formula	symmetry	system	functional	remark	result	experiment
Al$_5$Si	P31m, no. 157	Ga substitutional on Si (Ga$_{Si}$), 1 in 12	HSEsol	-	density of states within about 0.4 eV of the Fermi energy 0.381 states/eV per atom	-
TiMoS$_2$Se$_2$	P3m1, no. 156	neutral interstitial F (F$_{i}$), 24-atom cell, from the pure elements	DFT (LDA)	doubtful: it includes the strain energy of another functional's geometry	ΔE$_f$ -3.10 eV	-
V	-	(111) slab, about 8 Å thick	DFT-r2SCAN	-	WF 3.68 eV	-
SrNb$_2$O$_6$	C2/m, no. 12	-	MACE-MPA-0 (machine-learned potential)	-	formation enthalpy -2.95 eV per atom	-
V$_6$Ni$_7$	R$\bar{3}$m, no. 166	neutral Ni vacancy defect (Va$_{Ni}$) (6-fold site), 52-atom cell, Ni-rich	DFT-PBEsol	-	ΔE$_f$ 1.71 eV	-
CrSb$_3$S$_8$	R$\bar{3}$m, no. 166	-	revTPSS	-	magnetic moment per atom 0.15 μ_B/atom	-
ScFeAl2	P4/mmm	(110) surface, 6.2 Å film	rMS-RPBEl	doubtful: it includes the strain energy of another functional's geometry	surface energy γ 1.43 J/m2	-
Nb$_6$WRh	Pm$\bar{3}$, no. 200	neutral W vacancy defect (Vac$_{W}$), 32-atom cell	DFT-HSE06	-	density of states within about 0.4 eV of the Fermi energy 0.774 states/eV per atom	-
Cs$_2$CdAsH	P2$_1$/m, no. 11	(100)-oriented surface, 21.7 Å film	HLE17	-	conduction band minimum below the vacuum level 1.05 eV	-
Be$_2$HgZnSe$_4$	Cm, no. 8	(010)-oriented surface, 9.7 Å film	DFT-HSE06	-	surface energy γ 0.19 J/m2	-
MnPt5	Cmmm	-	PET-OMat-S (machine-learned potential)	-	Voigt–Reuss–Hill shear modulus 62.19 GPa; Hill Young's modulus E$_H$ 168.3 GPa; Poisson's ratio (Hill) 0.353; longitudinal acoustic velocity (polycrystalline average) 3.835 km/s; v$_t$ (polycrystal) 1.828 km/s; Debye temperature from elastic constants 246.5 K	-
Nb$_4$VC$_5$	C2/m, no. 12	-	DFT-PBEsol	-	minimum optical phonon frequency ω$_{min}$ at the Γ point (imaginary modes negative) 106.3 1/cm	-
MnIr3	I4/mmm	Mg substituting for Mn, 1 in 8	r²SCAN+rVV10	-	density of states within about 0.4 eV of the Fermi energy 0.769 states/eV per atom; spin polarization near the Fermi level 1.88 %; total magnetization of the cell 3.001 μ_B; maximum atom-resolved spin moment 3.547 μ_B	-
FeCo$_5$	P$\bar{3}$m1, no. 164	-	HSE12s	-	calculated energy gap 0.00 eV	-
Sc3Pd2NiSn3	P-62m	-	DFT-r2SCAN	-	density of states within about 0.4 eV of the Fermi energy 0.347 states/eV per atom	-
InGaSeTe	P3m1, no. 156	freestanding sheet, 1 layer	PBEsol+D3	doubtful	conduction band minimum below the vacuum level 4.75 eV	-
ZrAuAl$_2$	P4/mmm, no. 123	neutral Au vacancy defect (Vac$_{Au}$), 32-atom cell, from the pure elements	PET-OMAD-S (machine-learned potential)	-	ΔE$_f$ 2.20 eV	-
In$_3$Ga$_3$P$_2$Sb$_2$As$_2$	C2, no. 5	-	DFT-HSE06	-	calculated energy gap 0.68 eV	-
RbSr$_2$O$_6$I	R$\bar{3}$, no. 148	Te substitutional on I (Te$_{I}$), 1 in 4	r²SCAN+D3(BJ)-ATM	doubtful: it includes the strain energy of another functional's geometry	energy of substitution -1.03 eV	-
Zr4GaCo	I422	-	DFT-r2SCAN	-	volume 19.2 A^3/atom	-
Ta$_3$C$_2$	R$\bar{3}$c, no. 167	-	PET-OMat-S (machine-learned potential)	-	volume 12.9 A^3/atom	-
Pd8TeS	P-4	-	TM	-	volume 15.6 A^3/atom	-
Pt$_4$Cu$_3$Al$_3$	P1, no. 1	neutral Pt vacancy defect (Vac$_{Pt}$) (next to 3 Al, 5 Cu and 3 Pt), 30-atom cell, from the pure elements	SOGGA11	doubtful: it includes the strain energy of another functional's geometry	ΔE$_f$ 1.77 eV	-
Al2Se3	I41md	-	DFT-HSE06	-	calculated largest energy gap near the Fermi level 3.534 eV; calculated energy gap between occupied and unoccupied states 3.534 eV	Al2Se3 (α): band gap = 3.1 eV
Sr$_2$PdGe$_2$	C2/m, no. 12	neutral Sr vacancy defect (Vac$_{Sr}$) (11-fold site), 30-atom cell, from the pure elements	DFT-PBEsol	-	ΔE$_f$ 3.54 eV	-
ordered Ga$_{0.5}$Al$_{0.5}$P	C2/m, no. 12	(100)-oriented surface, 19.3 Å film	DFT-HSE06	-	conduction band minimum below the vacuum level 3.75 eV	-
HfZr$_3$Sb$_2$P$_2$	P3m1, no. 156	S substitutional on P (S$_{P}$) (next to 3 Hf and 3 Zr), 1 in 8	DFT-HSE06	-	density of states within about 0.4 eV of the Fermi energy 0.213 states/eV per atom	-
V5Al3	C2/m	Nb substituting for V (next to 4 Al and 8 V), 1 in 20	DFT-HSE06	-	energy of substitution 0.20 eV	-
Hf2Au3	I4/mmm	-	DFT-HSE06	-	density of states within about 0.2 eV of the Fermi energy 0.423 states/eV per atom	-
TaPt$_2$Si$_3$	-	(010) slab, about 9 Å thick (on the ordered crystal's own axes), with V for the outermost Ta	DFT-PBEsol	-	mean NN distance 2.403 angstrom; thickness between the outermost atoms 7.258 angstrom; distance from a substituted site to the nearest host atom in the film 2.394 angstrom	-
HfMoO$_4$	Cmmm, no. 65	(100)-oriented surface, 10.0 Å film	r²SCAN+rVV10	doubtful: it includes the strain energy of another functional's geometry	surface energy γ 1.50 J/m2	-
Ti3SiO	Cmcm	(110) surface, 6.0 Å film	DFT-HSE06	doubtful: it includes the strain energy of another functional's geometry	surface energy γ 2.15 J/m2	-